{"formula": "BiCuMo2O8", "sg": "C2/m", "case": "(11-1)-oriented surface", "xc": "r²SCAN+rVV10", "ionization energy [eV]": 6.54}